Simulation summary

- C_Ga near the SiO2/GaN polar-face interfaces, distance from interface 1 3.7 Å, within GaN, (0001) Ga-face in contact with SiO2: HISS (remark: one site in one model; shallow levels aren't counted) charge state with minimum formation energy at the GaN VBM 2 e, q(EF = E_CBM), GaN -1 e